First-principles data

We ran HSE on NiAs-type ScTe and found that its lowest optical phonon at the zone centre (negative if imaginary) is 121.5 cm⁻¹. We ran vdW-DF2 on Pt$_{3}$Pb [Pm-3m] (in the unit cell of Pt$_{3}$Al) and found that its lowest optical phonon at the zone centre (negative if imaginary) is 103.6 cm⁻¹.